At the r²SCAN+U level, rhombohedral BiIn₂NiO₆ (R3) shows a states at the Fermi level of 0.16 per eV per atom.